Simulation summary

## amorphous In-Ga-Zn-O (In:Ga:Zn = 1:1:4), In atom (neighbours O at 2.09, 2.11, 2.24, 2.34 and 2.49 Å; nearest metal Zn at 2.94 Å; 1.93 Å from the defect) with the most spin in its sphere at an O vacancy (charge +1; the missing O was bonded to 1 In, 1 Ga and 1 Zn; nearest metals In at 1.9 Å, Zn at 2.2 Å, Ga at 2.8 Å, Zn at 3.1 Å and Zn at 3.3 Å)
HSE06 on r²SCAN geometries results
remark: not checked against measurements; a learned potential made the glass; it may ionize in a larger cell; this method's Ga and In couplings were 30 to 70% too small in two measured radicals; the isotropic part lacks core polarization; this form is never the stable one in HSE06
isotropic ¹¹⁵In hyperfine coupling: 4493 MHz
principal ¹¹⁵In hyperfine value (smallest in size): 4428 MHz
principal ¹¹⁵In hyperfine value (middle in size): 4431 MHz
principal ¹¹⁵In hyperfine value (largest in size): 4620 MHz

## amorphous In-Ga-Zn-O (In:Ga:Zn = 2:1:3), In atom (neighbours O at 2.05, 2.08 and 2.20 Å; nearest metal Zn at 3.00 Å; 1.89 Å from the defect) with the most spin in its sphere at an O vacancy (charge +1; the missing O was bonded to 2 In and 2 Zn; nearest metals In at 1.9 Å, Zn at 2.1 Å, In at 2.4 Å, Zn at 2.5 Å and Zn at 3.5 Å)
HSE06 on r²SCAN geometries results
remark: not checked against measurements; a learned potential made the glass; this method's Ga and In couplings were 30 to 70% too small in two measured radicals; the isotropic part lacks core polarization; this form is never the stable one in HSE06
isotropic ¹¹⁵In hyperfine coupling: 3296 MHz
principal ¹¹⁵In hyperfine value (smallest in size): 3198 MHz
principal ¹¹⁵In hyperfine value (middle in size): 3201 MHz
principal ¹¹⁵In hyperfine value (largest in size): 3488 MHz

## amorphous InGaZnO4, In atom (neighbours O at 2.14, 2.16, 2.24, 2.27, 2.32 and 2.35 Å; nearest metal Zn at 3.15 Å; 3.85 Å from the defect) at an O vacancy (charge +1; the missing O was bonded to 1 In and 3 Ga; nearest metals Ga at 2.0 Å, Ga at 2.3 Å, Ga at 2.4 Å, In at 2.5 Å and Ga at 3.7 Å)
r²SCAN results
remark: not checked against measurements; a learned potential made the glass; it may ionize in a larger cell; this method's Ga and In couplings were 30 to 70% too small in two measured radicals; the isotropic part lacks core polarization; this form is never the stable one in HSE06
isotropic ¹¹⁵In hyperfine coupling: 93.1 MHz
principal ¹¹⁵In hyperfine value (smallest in size): 92.5 MHz
principal ¹¹⁵In hyperfine value (middle in size): 93.0 MHz
principal ¹¹⁵In hyperfine value (largest in size): 93.8 MHz

## amorphous In-Ga-Zn oxide (In:Ga:Zn = 4:2:3), In atom (neighbours O at 2.05, 2.09, 2.12, 2.21 and 2.36 Å; nearest metal Ga at 3.34 Å; 2.26 Å from the defect) at an O vacancy (charge +1; the missing O was bonded to 3 In; nearest metals In at 1.9 Å, In at 2.2 Å, In at 2.3 Å, Ga at 3.0 Å and Zn at 3.1 Å)
r²SCAN results
remark: not checked against measurements; a learned potential made the glass; it may ionize in a larger cell; this method's Ga and In couplings were 30 to 70% too small in two measured radicals; the isotropic part lacks core polarization; this form is never the stable one in HSE06
isotropic ¹¹⁵In hyperfine coupling: 324 MHz
principal ¹¹⁵In hyperfine value (smallest in size): 309 MHz
principal ¹¹⁵In hyperfine value (middle in size): 312 MHz
principal ¹¹⁵In hyperfine value (largest in size): 352 MHz

## amorphous In-Ga-Zn-O (In:Ga:Zn = 2:1:1), In atom (neighbours O at 2.05, 2.12, 2.19 and 2.24 Å; H at 1.89 and 1.94 Å; nearest metal Zn at 2.96 Å; 1.83 Å from the defect) at an O vacancy holding two H (charge +1; as two H on metals; the missing O was bonded to 1 In, 1 Ga and 2 Zn; nearest metals In at 1.8 Å, Zn at 2.2 Å, Zn at 2.2 Å, Ga at 2.3 Å and Zn at 3.5 Å)
HSE06 on r²SCAN geometries results
remark: a learned potential made the glass; the structure isn't a minimum in HSE06; this method's Ga and In couplings were 30 to 70% too small in two measured radicals; the isotropic part lacks core polarization; this form is never the stable one in HSE06
isotropic ¹¹⁵In hyperfine coupling: -511 MHz
principal ¹¹⁵In hyperfine value (smallest in size): -485 MHz
principal ¹¹⁵In hyperfine value (middle in size): -522 MHz
principal ¹¹⁵In hyperfine value (largest in size): -527 MHz

## amorphous In-Zn-O with In:Zn = 1:3, In atom (neighbours O at 2.09, 2.10, 2.16, 2.17 and 2.18 Å; H at 2.03 Å; nearest metal Zn at 2.99 Å; 2.03 Å from the defect) at an O vacancy holding two H (charge +1; as two H on metals; the missing O was bonded to 2 In and 2 Zn; nearest metals Zn at 1.8 Å, Zn at 2.4 Å, In at 2.5 Å, In at 2.6 Å and Zn at 2.7 Å)
LAK on r²SCAN geometries results
remark: a learned potential made the glass; the structure isn't a minimum in HSE06; the isotropic part lacks core polarization; this form is never the stable one in HSE06
isotropic ¹¹⁵In hyperfine coupling: -73.0 MHz
principal ¹¹⁵In hyperfine value (smallest in size): -36.0 MHz
principal ¹¹⁵In hyperfine value (middle in size): -90.0 MHz
principal ¹¹⁵In hyperfine value (largest in size): -93.0 MHz

## amorphous In-Ga oxide (In:Ga = 1:5), In atom (neighbours O at 2.08, 2.09, 2.14, 2.19 and 2.43 Å; nearest metal Ga at 3.33 Å; 3.09 Å from the defect) at interstitial H (charge 0; as H on metal; nearest metals Ga at 2.1 Å, Ga at 2.2 Å, Ga at 2.9 Å, Ga at 2.9 Å and In at 3.1 Å)
r²SCAN results
remark: a learned potential made the glass; the structure isn't a minimum in HSE06; this method's Ga and In couplings were 30 to 70% too small in two measured radicals; the isotropic part lacks core polarization; this form is never the stable one in HSE06
isotropic ¹¹⁵In hyperfine coupling: -44.8 MHz
principal ¹¹⁵In hyperfine value (smallest in size): -43.5 MHz
principal ¹¹⁵In hyperfine value (middle in size): -43.7 MHz
principal ¹¹⁵In hyperfine value (largest in size): -47.2 MHz

## amorphous In-Ga-Zn-O (In:Ga:Zn = 1:3:2), In atom (neighbours O at 2.05, 2.11, 2.13 and 2.29 Å; nearest metal Ga at 2.90 Å; 4.99 Å from the defect) with the most spin in its sphere at an O vacancy (charge +1; the missing O was bonded to 2 Ga and 1 Zn; nearest metals Zn at 2.0 Å, Ga at 2.3 Å, Ga at 2.4 Å, Ga at 3.0 Å and In at 3.4 Å)
HSE06 on r²SCAN geometries results
remark: not checked against measurements; a learned potential made the glass; this method's Ga and In couplings were 30 to 70% too small in two measured radicals; the isotropic part lacks core polarization; this form is never the stable one in HSE06
isotropic ¹¹⁵In hyperfine coupling: 2685 MHz
principal ¹¹⁵In hyperfine value (smallest in size): 2623 MHz
principal ¹¹⁵In hyperfine value (middle in size): 2629 MHz
principal ¹¹⁵In hyperfine value (largest in size): 2803 MHz

## amorphous In-Zn-O with In:Zn = 5:1, In atom (neighbours O at 2.09, 2.11, 2.15, 2.15 and 2.31 Å; nearest metal In at 3.09 Å; 2.41 Å from the defect) at an O vacancy (charge +1; the missing O was bonded to 3 In; nearest metals In at 2.3 Å, In at 2.4 Å, In at 2.8 Å, In at 3.0 Å and In at 3.2 Å)
LAK on r²SCAN geometries results
remark: not checked against measurements; a learned potential made the glass; it may ionize in a larger cell; the isotropic part lacks core polarization; this form is never the stable one in HSE06
isotropic ¹¹⁵In hyperfine coupling: 180 MHz
principal ¹¹⁵In hyperfine value (smallest in size): 169 MHz
principal ¹¹⁵In hyperfine value (middle in size): 170 MHz
principal ¹¹⁵In hyperfine value (largest in size): 201 MHz

## amorphous In-Zn-O with In:Zn = 1:1, In atom (neighbours O at 2.16, 2.19, 2.22, 2.22, 2.25 and 2.31 Å; nearest metal Zn at 3.33 Å; 5.82 Å from the defect) at an O vacancy (charge +1; the missing O was bonded to 4 In; nearest metals In at 1.9 Å, In at 2.2 Å, In at 2.7 Å, In at 2.7 Å and Zn at 3.1 Å)
HSE06 on r²SCAN geometries results
remark: not checked against measurements; a learned potential made the glass; it may ionize in a larger cell; this method's Ga and In couplings were 30 to 70% too small in two measured radicals; the isotropic part lacks core polarization; this form is never the stable one in HSE06
isotropic ¹¹⁵In hyperfine coupling: 97.0 MHz
principal ¹¹⁵In hyperfine value (smallest in size): 95.0 MHz
principal ¹¹⁵In hyperfine value (middle in size): 96.0 MHz
principal ¹¹⁵In hyperfine value (largest in size): 100 MHz

## amorphous In-Ga-Zn oxide (In:Ga:Zn = 1:1:2), In atom (neighbours O at 2.06, 2.10, 2.11, 2.17 and 2.17 Å; nearest metal Zn at 3.07 Å; 4.1 Å from the defect) at an O vacancy (charge +1; the missing O was bonded to 3 In and 1 Zn; nearest metals In at 2.0 Å, Zn at 2.0 Å, In at 2.4 Å, In at 2.8 Å and Zn at 3.7 Å)
LAK on r²SCAN geometries results
remark: not checked against measurements; a learned potential made the glass; the isotropic part lacks core polarization; this form is never the stable one in HSE06
isotropic ¹¹⁵In hyperfine coupling: 143 MHz
principal ¹¹⁵In hyperfine value (smallest in size): 139 MHz
principal ¹¹⁵In hyperfine value (middle in size): 140 MHz
principal ¹¹⁵In hyperfine value (largest in size): 150 MHz

## amorphous In-Ga oxide (In:Ga = 3:1), In atom (neighbours O at 2.03, 2.09, 2.10, 2.15 and 2.24 Å; nearest metal In at 3.21 Å; 5.12 Å from the defect) at an O vacancy (charge +1; the missing O was bonded to 4 In; nearest metals In at 2.0 Å, In at 2.3 Å, In at 2.6 Å, In at 3.4 Å and In at 3.9 Å)
r²SCAN results
remark: not checked against measurements; a learned potential made the glass; it may ionize in a larger cell; this method's Ga and In couplings were 30 to 70% too small in two measured radicals; the isotropic part lacks core polarization; this form is never the stable one in HSE06
isotropic ¹¹⁵In hyperfine coupling: 114 MHz
principal ¹¹⁵In hyperfine value (smallest in size): 111 MHz
principal ¹¹⁵In hyperfine value (middle in size): 112 MHz
principal ¹¹⁵In hyperfine value (largest in size): 118 MHz

## amorphous In-Ga-Zn-O (In:Ga:Zn = 3:2:1), In atom (neighbours O at 2.03, 2.05, 2.10 and 2.10 Å; nearest metal Zn at 3.08 Å; 2.24 Å from the defect) at an O vacancy (charge +1; the missing O was bonded to 3 In; nearest metals In at 2.1 Å, In at 2.2 Å, In at 2.3 Å, Ga at 3.0 Å and Ga at 3.4 Å)
HSE06 on r²SCAN geometries results
remark: not checked against measurements; a learned potential made the glass; it may ionize in a larger cell; this method's Ga and In couplings were 30 to 70% too small in two measured radicals; the isotropic part lacks core polarization; this form is never the stable one in HSE06
isotropic ¹¹⁵In hyperfine coupling: 292 MHz
principal ¹¹⁵In hyperfine value (smallest in size): 276 MHz
principal ¹¹⁵In hyperfine value (middle in size): 278 MHz
principal ¹¹⁵In hyperfine value (largest in size): 323 MHz

## amorphous In-Ga-Zn oxide (In:Ga:Zn = 2:3:1), In atom (neighbours O at 2.07, 2.09, 2.10, 2.14 and 2.39 Å; nearest metal Ga at 3.28 Å; 5.76 Å from the defect) at an O vacancy (charge +1; the missing O was bonded to 2 Ga and 1 Zn; nearest metals Ga at 1.8 Å, Zn at 2.1 Å, Ga at 2.2 Å, Zn at 2.8 Å and Ga at 3.2 Å)
r²SCAN results
remark: not checked against measurements; a learned potential made the glass; it may ionize in a larger cell; this method's Ga and In couplings were 30 to 70% too small in two measured radicals; the isotropic part lacks core polarization; this form is never the stable one in HSE06
isotropic ¹¹⁵In hyperfine coupling: 78.9 MHz
principal ¹¹⁵In hyperfine value (smallest in size): 77.9 MHz
principal ¹¹⁵In hyperfine value (middle in size): 78.2 MHz
principal ¹¹⁵In hyperfine value (largest in size): 80.7 MHz

## amorphous In-Ga-O with In:Ga = 1:2, In atom (neighbours O at 2.04, 2.05, 2.05 and 2.15 Å; nearest metal Ga at 3.10 Å; 4.89 Å from the defect) at an O vacancy (charge +1; the missing O was bonded to 1 In and 2 Ga; nearest metals In at 1.9 Å, Ga at 1.9 Å, Ga at 2.3 Å, Ga at 3.1 Å and Ga at 3.7 Å)
LAK on r²SCAN geometries results
remark: not checked against measurements; a learned potential made the glass; the isotropic part lacks core polarization; this form is never the stable one in HSE06
isotropic ¹¹⁵In hyperfine coupling: 81.0 MHz
principal ¹¹⁵In hyperfine value (smallest in size): 79.0 MHz
principal ¹¹⁵In hyperfine value (middle in size): 79.0 MHz
principal ¹¹⁵In hyperfine value (largest in size): 84.0 MHz

## amorphous In-Ga-Zn-O (In:Ga:Zn = 3:1:2), In atom (neighbours O at 2.05, 2.14, 2.15, 2.15 and 2.31 Å; nearest metal In at 3.20 Å; 2.2 Å from the defect) at an O vacancy (charge +1; the missing O was bonded to 3 In; nearest metals In at 2.0 Å, In at 2.0 Å, In at 2.2 Å, Ga at 3.5 Å and Zn at 3.7 Å)
LAK on r²SCAN geometries results
remark: not checked against measurements; a learned potential made the glass; the isotropic part lacks core polarization; this form is never the stable one in HSE06
isotropic ¹¹⁵In hyperfine coupling: 310 MHz
principal ¹¹⁵In hyperfine value (smallest in size): 292 MHz
principal ¹¹⁵In hyperfine value (middle in size): 295 MHz
principal ¹¹⁵In hyperfine value (largest in size): 342 MHz

## amorphous In₂O₃ (a-In₂O₃), In atom (neighbours O at 2.04, 2.09 and 2.19 Å; nearest metal In at 3.19 Å; 2.46 Å from the defect) with the most spin in its sphere at an O vacancy holding one H (charge 0; as H on metal; the missing O was bonded to 3 In; nearest metals In at 2.1 Å, In at 2.5 Å, In at 2.5 Å, In at 3.3 Å and In at 3.6 Å)
LAK on r²SCAN geometries results
remark: not checked against measurements; a learned potential made the glass; it may ionize in a larger cell; the isotropic part lacks core polarization; this form is never the stable one in HSE06
isotropic ¹¹⁵In hyperfine coupling: 5388 MHz
principal ¹¹⁵In hyperfine value (smallest in size): 5280 MHz
principal ¹¹⁵In hyperfine value (middle in size): 5286 MHz
principal ¹¹⁵In hyperfine value (largest in size): 5599 MHz

## amorphous In-Zn oxide (In:Zn = 2:1), In atom (neighbours O at 2.04, 2.12, 2.18, 2.25, 2.26 and 2.60 Å; nearest metal In at 3.14 Å; 5.74 Å from the defect) at an O vacancy (charge +1; the missing O was bonded to 1 In and 3 Zn; nearest metals Zn at 1.9 Å, Zn at 2.4 Å, In at 2.4 Å, Zn at 2.5 Å and In at 3.3 Å)
LAK on r²SCAN geometries results
remark: not checked against measurements; a learned potential made the glass; the isotropic part lacks core polarization; this form is never the stable one in HSE06
isotropic ¹¹⁵In hyperfine coupling: 47.6 MHz
principal ¹¹⁵In hyperfine value (smallest in size): 45.3 MHz
principal ¹¹⁵In hyperfine value (middle in size): 45.6 MHz
principal ¹¹⁵In hyperfine value (largest in size): 51.9 MHz

## amorphous In-Ga-Zn-O (In:Ga:Zn = 3:1:1), In atom (neighbours O at 2.10, 2.18, 2.20 and 2.21 Å; nearest metal In at 3.09 Å; 1.87 Å from the defect) with the most spin in its sphere at an O vacancy (charge +1; the missing O was bonded to 3 In; nearest metals In at 1.9 Å, In at 2.1 Å, In at 2.7 Å, Zn at 3.2 Å and In at 3.6 Å)
r²SCAN results
remark: not checked against measurements; a learned potential made the glass; this method's Ga and In couplings were 30 to 70% too small in two measured radicals; the isotropic part lacks core polarization; this form is never the stable one in HSE06
isotropic ¹¹⁵In hyperfine coupling: 2067 MHz
principal ¹¹⁵In hyperfine value (smallest in size): 1992 MHz
principal ¹¹⁵In hyperfine value (middle in size): 1993 MHz
principal ¹¹⁵In hyperfine value (largest in size): 2217 MHz

## amorphous In-Zn oxide (In:Zn = 1:2), In atom (neighbours O at 2.05, 2.13, 2.15, 2.15 and 2.20 Å; nearest metal Zn at 2.93 Å; 3.23 Å from the defect) at an O vacancy holding two H (charge +1; as two H on metals; the missing O was bonded to 1 In and 3 Zn; nearest metals Zn at 1.7 Å, In at 1.9 Å, Zn at 2.2 Å, Zn at 2.7 Å and In at 3.2 Å)
LAK on r²SCAN geometries results
remark: a learned potential made the glass; the isotropic part lacks core polarization; this form is never the stable one in HSE06
isotropic ¹¹⁵In hyperfine coupling: -27.2 MHz
principal ¹¹⁵In hyperfine value (smallest in size): -25.5 MHz
principal ¹¹⁵In hyperfine value (middle in size): -27.6 MHz
principal ¹¹⁵In hyperfine value (largest in size): -28.5 MHz

## amorphous In-Ga-O with In:Ga = 1:1, In atom (neighbours O at 2.10, 2.19, 2.23, 2.27, 2.31, 2.49 and 2.62 Å; nearest metal Ga at 3.13 Å; 4.01 Å from the defect) at an O vacancy (charge +1; the missing O was bonded to 2 In and 1 Ga; nearest metals Ga at 2.0 Å, In at 2.1 Å, In at 2.2 Å, Ga at 3.7 Å and In at 3.7 Å)
r²SCAN results
remark: not checked against measurements; a learned potential made the glass; this method's Ga and In couplings were 30 to 70% too small in two measured radicals; the isotropic part lacks core polarization; this form is never the stable one in HSE06
isotropic ¹¹⁵In hyperfine coupling: 100 MHz
principal ¹¹⁵In hyperfine value (smallest in size): 100 MHz
principal ¹¹⁵In hyperfine value (middle in size): 100 MHz
principal ¹¹⁵In hyperfine value (largest in size): 102 MHz

## amorphous In-Ga-Zn-O (In:Ga:Zn = 1:2:1), In atom (neighbours O at 2.10, 2.13, 2.13, 2.20, 2.26 and 2.34 Å; nearest metal Zn at 3.07 Å; 4.94 Å from the defect) at an O vacancy (charge +1; the missing O was bonded to 1 In and 2 Zn; nearest metals Zn at 1.8 Å, In at 1.8 Å, Zn at 1.9 Å, Ga at 3.5 Å and Ga at 3.7 Å)
r²SCAN results
remark: not checked against measurements; a learned potential made the glass; this method's Ga and In couplings were 30 to 70% too small in two measured radicals; the isotropic part lacks core polarization; this form is never the stable one in HSE06
isotropic ¹¹⁵In hyperfine coupling: 59.7 MHz
principal ¹¹⁵In hyperfine value (smallest in size): 58.5 MHz
principal ¹¹⁵In hyperfine value (middle in size): 58.6 MHz
principal ¹¹⁵In hyperfine value (largest in size): 62.0 MHz

## amorphous In-Ga-Zn-O (In:Ga:Zn = 2:1:2), In atom (neighbours O at 2.08, 2.13, 2.14, 2.14 and 2.16 Å; nearest metal Ga at 3.12 Å; 4.3 Å from the defect) at an O vacancy (charge +1; the missing O was bonded to 1 In and 2 Ga; nearest metals Ga at 1.6 Å, Ga at 2.0 Å, In at 2.5 Å, Zn at 3.4 Å and Zn at 3.5 Å)
r²SCAN results
remark: not checked against measurements; a learned potential made the glass; the structure isn't a minimum in HSE06; it may ionize in a larger cell; this method's Ga and In couplings were 30 to 70% too small in two measured radicals; the isotropic part lacks core polarization; this form is never the stable one in HSE06
isotropic ¹¹⁵In hyperfine coupling: 84.7 MHz
principal ¹¹⁵In hyperfine value (smallest in size): 83.2 MHz
principal ¹¹⁵In hyperfine value (middle in size): 83.6 MHz
principal ¹¹⁵In hyperfine value (largest in size): 87.4 MHz

## amorphous In-Ga-Zn-O (In:Ga:Zn = 5:1:6), In atom (neighbours O at 2.14, 2.14, 2.15, 2.18, 2.20 and 2.36 Å; nearest metal Zn at 2.99 Å; 4.17 Å from the defect) at an O vacancy holding two H (charge +1; as two H on metals; the missing O was bonded to 2 In and 1 Ga; nearest metals Ga at 1.7 Å, In at 2.1 Å, Zn at 3.1 Å, In at 3.3 Å and Zn at 3.3 Å)
LAK on r²SCAN geometries results
remark: a learned potential made the glass; the structure isn't a minimum in HSE06; the isotropic part lacks core polarization; this form is never the stable one in HSE06
isotropic ¹¹⁵In hyperfine coupling: -32.5 MHz
principal ¹¹⁵In hyperfine value (smallest in size): -28.9 MHz
principal ¹¹⁵In hyperfine value (middle in size): -33.9 MHz
principal ¹¹⁵In hyperfine value (largest in size): -34.7 MHz

## amorphous In-Ga-Zn-O (In:Ga:Zn = 1:3:6), In atom (neighbours O at 2.12, 2.13, 2.18, 2.24, 2.25 and 2.33 Å; nearest metal Zn at 2.94 Å; 4.27 Å from the defect) at an O vacancy (charge +1; the missing O was bonded to 1 Ga and 3 Zn; nearest metals Ga at 1.7 Å, Zn at 2.1 Å, Zn at 2.4 Å, Zn at 2.7 Å and Zn at 3.3 Å)
LAK on r²SCAN geometries results
remark: not checked against measurements; a learned potential made the glass; the isotropic part lacks core polarization; this form is never the stable one in HSE06
isotropic ¹¹⁵In hyperfine coupling: 93.0 MHz
principal ¹¹⁵In hyperfine value (smallest in size): 90.0 MHz
principal ¹¹⁵In hyperfine value (middle in size): 91.0 MHz
principal ¹¹⁵In hyperfine value (largest in size): 98.0 MHz

## amorphous In-Ga-Zn oxide (In:Ga:Zn = 1:4:1), In atom (neighbours O at 2.07, 2.08, 2.12, 2.20 and 2.31 Å; nearest metal Zn at 2.89 Å; 4.87 Å from the defect) at an O vacancy (charge +1; the missing O was bonded to 1 In and 2 Ga; nearest metals Ga at 1.7 Å, In at 2.2 Å, Ga at 2.7 Å, In at 3.4 Å and Ga at 3.4 Å)
HSE06 on r²SCAN geometries results
remark: not checked against measurements; a learned potential made the glass; this method's Ga and In couplings were 30 to 70% too small in two measured radicals; the isotropic part lacks core polarization; this form is never the stable one in HSE06
isotropic ¹¹⁵In hyperfine coupling: 61.5 MHz
principal ¹¹⁵In hyperfine value (smallest in size): 60.8 MHz
principal ¹¹⁵In hyperfine value (middle in size): 60.9 MHz
principal ¹¹⁵In hyperfine value (largest in size): 62.6 MHz